When the CrB-type ZrNi (001) surface (d_slab = 6.1 Å) is calculated with GGA-PBE, the mean density of states in a window of roughly ±0.2 eV centred on E_F is 1.120 states/eV per atom.
When CsLuS₂ in R-3m is calculated with GGA-PBE, the V/N is 28.3 Å^3/atom.
When Li5Sn2 in R-3m is calculated with PBE+D3(BJ), the mean density of states in a window of roughly ±0.4 eV centred on E_F is 0.162 states/eV per atom.
We ran GGA-PBEsol on a neutral molybdenum vacancy defect (site 2 of 3) in ordered W₀.₂₅Mo₀.₇₅Te₂ in Pmm2 (vs. pure elements, 24 atoms/cell) (remark: doubtful: it includes the strain energy of another functional's geometry) and found that its formation energy is 3.33 eV.
When the Ga₂AlP₂As (010) surface in Cm (d_slab = 3.9 Å) is calculated with GGA-PBE, the ionization potential is 5.60 eV.
When MgZn₂O₃ in Imm2 is calculated with r²SCAN, the V/N is 11.8 Å^3/atom.
When Mg₂ZnCd₃O₆ in Cm is calculated with HSE (remark: doubtful: it includes the strain energy of another functional's geometry), the formation energy referenced to the P3m1 phases of MgZn₂O₃ and MgCd₂O₃ is 10.23 meV/atom.
We ran GGA-PBEsol on the Pd₆GeSi₂ (10-10) surface in P-62m (d_slab = 11.3 Å) and found that its specific surface energy is 1.70 J/m2.
When ordered AlP₀.₄As₀.₆ in R3m is calculated with GGA-PBEsol (remark: without LO-TO splitting), the top zone-centre optical mode is 443 cm^-1.
When Ni₃In₂Bi₂ in C2/m is calculated with PET-OMat-S (machine-learned potential), the wavenumber of the lowest-lying optical phonon at the Brillouin zone centre (negative if imaginary) is 72.82 cm^-1.
We ran PET-OMAD-S (machine-learned potential) on the (010) surface of ZrHfSi2 in P21/m (3.8 Å film) and found that its specific surface energy is 2.05 J/m2.
When a neutral magnesium antisite on the iron site in magnesium ferrite in I4₁/amd (simulation box of 28 atoms) is calculated with vdW-DF-cx, the net μ_spin per cell is 5.909 μ_B and the maximum local spin moment is 3.652 μ_B.
We ran PBEsol+D3(BJ) on an atomically thin sheet of ordered InSe₀.₇₅S₀.₂₅ in Cm (2 ML) (remark: doubtful) and found that its ionization potential is 5.82 eV.
We ran GGA-PBE on a neutral Sb vacancy (site 2 of 5) in InGa4Sb5 in Cm (30-atom cell, from the pure elements) and found that its formation energy is 2.64 eV.
When the neutral carbon interstitial in θ-tantalum mononitride in P-6m2 ((0001) biaxial strain ε = -1%, 36-atom cell, Ta-rich limit) is calculated with GGA-PBEsol, the formation energy is 6.36 eV.
When lanthanum on the zirconium site in ordered Hf₀.₅Zr₀.₂₅Ti₀.₂₅O₂ in P-42m (1-in-4 replacement) is calculated with GGA-PBEsol, the lattice constant a is 5.061 Å, the c lattice constant is 5.140 Å, the average nearest-neighbor distance at the 8-coordinate dopant site is 2.414 Å and the lattice volume change on a per-atom basis is 2.889 %.